Simulation summary

| compound | space group | system | functional | remark | substitution energy [eV] |
|---|---|---|---|---|---|
| As4BGa7Sb4 | Amm2 | Se replacing As (site 1 of 3), 1 in 8 | DFT (LDA) | doubtful: it includes the strain energy of another functional's geometry | 0.2 |
| AuFe2Hf5 | I4/mcm | Zr replacing Hf (14-fold site), 1 in 20 | DFT (PBEsol) | - | 0.1 |
| La3Ru2Sn7 | P2/m | Ga replacing Sn (site 2 of 4), 1 in 14 | r2SCAN+SOC | doubtful: it includes the strain energy of another functional's geometry | 0.2 |
| Bi2GeMnS6 | R3 | Mg replacing Bi (site 1 of 2), 1 in 6 | r2SCAN+rVV10 | not the ground state; doubtful: it includes the strain energy of another functional's geometry | -2.0 |
| HfZrSn2S8 | C2/m | Cl substituting for S (next to 1 Hf, 1 Sn and 1 Zr), 1 in 32 | DFT (r2SCAN) | - | -1.1 |
| Ag2Al5Cu5 | P3m1 | Au replacing Ag (next to 9 Ag and 3 Cu), 1 in 8 | DFT (PBEsol) | - | -0.3 |
| cadmium diarsenide (CdAs2) | I4122 | Pd replacing As, 1 in 16 | MACE-MPA-0+D3(BJ) (machine-learned potential) | - | 0.8 |
| CuIn | C2/m | Ge replacing In (next to 6 Cu and 6 In), 1 in 15 | DFT (r2SCAN) | - | 0.5 |
| C2CsO2 | C2/m | B replacing C, 1 in 16 | r2SCAN+D3(BJ) | - | -0.5 |
| triiron aluminide (Fe3Al) | Fm-3m | Be replacing Fe (next to 4 Al and 4 Fe), 1 in 24 | DFT (r2SCAN) | doubtful | -0.1 |
| PtRu | C2/m | Zn replacing Pt, 1 in 18 | BEEF-vdW | doubtful: it includes the strain energy of another functional's geometry | -0.7 |
| Ta2WMo2Si3 | C2/c | Hf substituting for Ta, 1 in 8 | DFT (LDA) | doubtful: it includes the strain energy of another functional's geometry | -0.3 |